Computed values

- rhodium monosilicide (RhSi) (P2<sub>1</sub>3, #198), point defect Rh<sub>i</sub>: RPBE + defect scattering theory (remark: not checked against measurements; only the initial slope, as a whole at.% may add far less; another form has nearly the same energy) residual resistivity in the dilute limit 316 μΩ cm per at.%
- clean a-HfO<sub>2</sub> surface, reaction [C6H5N]H* + MoCl5 → [C6H5N]MoCl4* + HCl at a full inhibitor layer of aniline (bound by aniline → C6H6N* + H*; 1.7 per nm²), less one molecule per cell,, slab cell with a surface area of 1.19 nm²: r2SCAN+rVV10 (remark: not checked against measurements; one patch of a glass that a learned potential made; other bonds change too; the reference layer relaxed to a lower form) reaction energy (from the separated reactants to the adsorbed products) -3.27 eV, reaction energy (from the separated reactants to the separated products) -2.18 eV
- amorphous indium gallium zinc oxide (In:Ga:Zn = 2:1:2 in atomic ratio) with interstitial oxygen, at a site where it rests at charge 0 as a peroxide ion, with O bonded to Zn at 2.10 Å, In at 2.20 Å, In at 2.21 Å, and O bonded to In at 2.28 Å, In at 2.41 Å, In at 2.51 Å, Fermi level at the conduction band minimum, against ½O2: HISS (remark: a learned potential made the glass; not checked against measurements, and a related check on crystals missed; a single hole may be bound too weakly; one site in one model) formation energy (charge -1) 0.50 eV
- F_Rh defect 0.2 Å beneath the Al/Rh-terminated (110) surface of RhAl, structural relaxation displaces fluorine from the site: rev-vdW-DF2 (remark: this method missed its lab check on pure metals) substitution energy (F taken from gaseous HF minus ½ H2, Rh returned to solid Rh) 0.36 eV, segregation energy (from the like site 4.3 Å deep, negative if this site is favored) -2.67 eV
- Al-doped rutile TiO<sub>2</sub> with 2 Al replacing Ti and 1 O vacancy per 8 formula units, most stable configuration found, (100)-oriented film, -2% in-plane biaxial strain, P1 symmetry, axes of the ideal rutile cell, monodomain at 0 K and fixed strain: GGA-PBEsol (remark: the same calculation in r2SCAN+rVV10 missed its lab check; r2SCAN+rVV10 missed a lab check of how strain shifts anatase's soft mode; undoped rutile TiO2 comes out much too soft) polarization induced by 1 MV/cm (normal to the film, in the softer sense) 2.73 μC/cm², energy density stored at 1 MV/cm (normal to the film, in the softer sense) 1.38 J/cm³
- β-trisilicon tetranitride (P6<sub>3</sub>/m, #176), V<sub>N</sub>–O<sub>N</sub> complex, charge -1, spin 1/2, on the N site with 3 Si at a mean 1.73 Å and the N site with 3 Si at a mean 1.74 Å, about Cs symmetry, nucleus: Si with 2 N at 1.90 to 1.91 Å and 2 Si at 2.33 Å, with the most spin: PBEsol on HSE06 geometries net spin on the atom (in its Voronoi cell) 0.559 electrons
- gas-phase dissociation GaMe2(StBu) → GaMe(StBu) + CH3: B2GP-PLYP-D3(BJ)//ωB97X-D3(BJ) (remark: not checked against measurements) bond dissociation energy at 0 K 3.08 eV
- a shorted capacitor of tetragonal (P4mm) PbTiO3 (001) between SrO-ended SrRuO3(001) electrodes, 17 cation planes thick, ending in TiO2, at -3% biaxial strain, cubic perovskite SrRuO3 strained to fit the film, abrupt single-domain model: r2SCAN+rVV10 (remark: this method missed its lab check; sensitive to spin; carriers spilled into the film in r2SCAN+rVV10, so barriers and fields reflect a pinned band edge, not the interface; includes any change in the interface's bonding) change in the electron barrier on polarization switching (pointing away from the electrode minus toward it) 2.83 eV, change in the electron barrier on polarization switching (pointing away from the electrode minus toward it, scaled to a thick film) 3.76 eV, effective screening length 0.141 Å
- short-circuited W(110)/Hf<sub>0.5</sub>Zr<sub>0.5</sub>O<sub>2</sub>(001)/W(110) capacitor with a polar Pca2_1 film, 8 cation planes thick, ordered alloy, bcc W strained to fit the film, abrupt single-domain model, polarization counted from cubic fluorite, with 1/2 F added for each outermost cation at its top interface, at the top electrode: r2SCAN+rVV10 (remark: this method missed its lab check; includes any change in the interface's bonding) change in the electron barrier on polarization switching (pointing away from the electrode minus toward it) -0.51 eV, change in the electron barrier on polarization switching (pointing away from the electrode minus toward it, scaled to a thick film) -0.45 eV, effective screening length -0.037 Å
- amorphous In-Zn mixed oxide with a molar In-to-Zn ratio of 1:1, O atom (neighbours Zn at 2.00 Å (which has 4 O), Zn at 2.02 Å (4 O), Zn at 2.09 Å (4 O), In at 2.20 Å (6 O); 3.44 Å from the defect) at an O vacancy (charge 0; the missing O was bonded to 1 In and 3 Zn; nearest metals In at 1.7 Å, Zn at 1.7 Å, Zn at 1.7 Å, Zn at 2.6 Å and Zn at 3.3 Å): r2SCAN with a full core hole (remark: such values missed their lab check; a learned potential made the glass) shift of the onset of the O K-edge absorption (relative to the same atom without the defect) 0.33 eV, shift of the centroid of the O K-edge absorption (relative to the same atom without the defect) -0.21 eV
- InGaZnO<sub>4</sub> (amorphous, quench rate = 270 K/ps), O atom (bonded to 1 In, 1 Ga and 2 Zn at 1.84 to 2.20 Å), defect-free, melt-quenched sample 2: r2SCAN with semicore states (remark: such values missed their lab check; a learned potential made the glass) quadrupole coupling C_Q of ¹⁷O -3.03 MHz
- Cu (Fm-3m), Mn on Cu's site at the coherent twin boundary on (111): r²SCAN magnetic moment of Mn (on the site nearest the fault plane) 3.88 μB, magnetic moment of Mn (far from the fault) 3.86 μB
- SiHCl<sub>2</sub> adsorbed on the W (110) facet: rev-vdW-DF2 (remark: some starts fell apart, so it may be short-lived) shortest bond from adsorbate Si to surface W 2.46 Å, shortest bond from adsorbate H to surface W 1.85 Å, shortest bond from adsorbate Cl to surface W 2.57 Å, longest Cl-Si bond length within the adsorbate 2.25 Å, Si-H bond length within the adsorbate 1.69 Å
- a single Cu adatom on Rh(110): GGA-PBEsol (remark: the same calculation in r2SCAN+rVV10 missed its lab check on metal adatoms) adsorption energy from the free atom (negative if bound) -4.124 eV
- TiN(001)–amorphous HfO<sub>2</sub>–TiN(001) junction with O added at an areal density of 5.2 nm⁻², O atom (bonded to 1 Ti at 1.87 Å and 2 Hf at 2.18 to 2.20 Å; 2.8 Å from the defect's centre; 2.1 Å into the amorphous HfO2 from the electrode's outer plane) at Cl on N's site (in the electrode's outer plane) in a stack: PBEsol ΔSCF on r2SCAN geometries (remark: atoms' shifts narrowly missed their lab check; one small model of the interface; the stack has a lower, rebuilt form; includes a wider rearrangement of the stack; atoms move off their sites; the shift's zero is unsure by a few tenths of an eV) core-level O 1s binding-energy shift (relative to the mean line 3 to 5.5 Å from the metal in the amorphous HfO2 without the defect) 0.13 eV, initial-state part of the O 1s shift (relative to the mean line 3 to 5.5 Å from the metal in the amorphous HfO2 without the defect) 0.67 eV, final-state (screening) part of the O 1s shift (relative to the mean line 3 to 5.5 Å from the metal in the amorphous HfO2 without the defect) -0.54 eV
- α-cristobalite SiO2(101) with 4.9 single silanols per nm², reaction Hf-O-H* + Sn(NMe2)4 → Hf-O-Sn(NMe2)3* + HNMe2 (next cycle's ligand exchange; following O-H* + HfCl4 → O-HfCl3* + HCl and then O-HfCl3* + H2O → O-HfCl2(OH)* + HCl and then O-HfCl2(OH)* + H2O → O-HfCl(OH)2* + HCl and then O-HfCl(OH)2* + H2O → O-Hf(OH)3* + HCl; the grafted Hf is bonded to one O and one OH of the surface), 1.63 nm² cell: ωB97M-V//r2SCAN+rVV10 (remark: not checked against measurements) adsorption energy before reaction (negative if bound) -1.56 eV, reaction energy (from the separated reactants to the separated products) -1.09 eV, reaction energy (from the separated reactants to the separated products, at the best site found) -1.40 eV, reaction energy (from the separated reactants to the adsorbed products, before desorption) -2.34 eV, desorption energy of the gaseous product 1.25 eV